t-ZrO2 (001) slab in vacuum (P42/nmc, 6 cation layers), Miller indices referred to a 3.6 × 3.6 × 5.2 Å cell, clean surface | HSE06 on r²SCAN+rVV10 geometries (remark: not checked against measurements; it may have no barrier to the lower form; only metastable) | E_surf (mean of both faces) 1.3 J m⁻² | relative energy with the bulk monoclinic (P21/c) phase set to zero 437.6 meV per cation | unsigned vacuum potential jump ΔV_vac between opposite faces 0.00 eV
free-standing (100) slab of antipolar orthorhombic (Pbca) Hf0.5Zr0.5O2 with 6 cation layers, Miller indices referred to a 10.0 × 5.2 × 5.1 Å cell, alternating Hf and Zr planes, clean surface | PBEsol on r²SCAN+rVV10 geometries (remark: not checked against measurements; it may have no barrier to the lower form; only metastable) | E_surf (mean of both faces) 1.8 J m⁻² | relative energy with the bulk monoclinic (P21/c) phase set to zero 545.7 meV per cation | unsigned vacuum potential jump ΔV_vac between opposite faces 0.00 eV